Computed values

- Fe5B2 (space group Cmmm): PBEsol wavenumber of the lowest-lying optical phonon at the Brillouin zone centre (negative if imaginary) 162.1 cm-1
- PdRhSc<sub>2</sub> (space group P4/mmm, tetragonal): PET-OMat-S (machine-learned potential) wavenumber of the lowest-lying optical phonon at the Brillouin zone centre (negative if imaginary) 32.50 cm-1
- CaPb<sub>2</sub>S<sub>3</sub> (space group I4/mmm, tetragonal): PBEsol wavenumber of the lowest-lying optical phonon at the Brillouin zone centre (negative if imaginary) 40.13 cm-1
- Co<sub>4</sub>Ta<sub>2</sub>W<sub>3</sub> (space group P-3m1, trigonal): PBEsol wavenumber of the lowest-lying optical phonon at the Brillouin zone centre (negative if imaginary) 60.57 cm-1
- Ir<sub>3</sub>Si<sub>2</sub> (space group P-3m1, trigonal): MACE-MPA-0 (machine-learned potential) wavenumber of the lowest-lying optical phonon at the Brillouin zone centre (negative if imaginary) 129.1 cm-1
- SrNbSe3 (space group Pm-3m): HSE06 wavenumber of the lowest-lying optical phonon at the Brillouin zone centre (negative if imaginary) -44.35 cm-1
- BaLaN (space group P4/nmm, tetragonal): MACE-MPA-0 (machine-learned potential) wavenumber of the lowest-lying optical phonon at the Brillouin zone centre (negative if imaginary) 29.16 cm-1
- C6Cl2N2S4 (space group P21/c), at 2 GPa: rVV10 wavenumber of the lowest-lying optical phonon at the Brillouin zone centre (negative if imaginary) 34.27 cm-1
- Al<sub>2</sub>C<sub>2</sub>Cr<sub>3</sub>Hf (space group P3m1, trigonal): PBEsol wavenumber of the lowest-lying optical phonon at the Brillouin zone centre (negative if imaginary) 84.93 cm-1
- Sc2In2SbTe3 (space group Imm2): PET-OMat-S (machine-learned potential) wavenumber of the lowest-lying optical phonon at the Brillouin zone centre (negative if imaginary) 29.66 cm-1
- BeGePSb (space group Cc, monoclinic): PBEsol wavenumber of the lowest-lying optical phonon at the Brillouin zone centre (negative if imaginary) 81.58 cm-1
- C2H2Cl4 (space group P21/c): rVV10 wavenumber of the lowest-lying optical phonon at the Brillouin zone centre (negative if imaginary) 11.06 cm-1
- Ir2Ta (space group Pnma): PBEsol wavenumber of the lowest-lying optical phonon at the Brillouin zone centre (negative if imaginary) 88.22 cm-1
- C<sub>2</sub>H<sub>6</sub>Cd (space group P2<sub>1</sub>/c, monoclinic), at p = 2 GPa: HSE06+D3(BJ) wavenumber of the lowest-lying optical phonon at the Brillouin zone centre (negative if imaginary) 34.99 cm-1
- Mn6C (space group P-31m, trigonal): HSE06 wavenumber of the lowest-lying optical phonon at the Brillouin zone centre (negative if imaginary) 181.2 cm-1
- AlIn<sub>2</sub>O<sub>6</sub>Ru (space group R-3, rhombohedral): MACE-MPA-0 (machine-learned potential) wavenumber of the lowest-lying optical phonon at the Brillouin zone centre (negative if imaginary) 101.2 cm-1